crystal  functional  magnetization M [Bohr magnetons per atom]
alpha-Sr2VO4  DFT (PBEsol)  0.1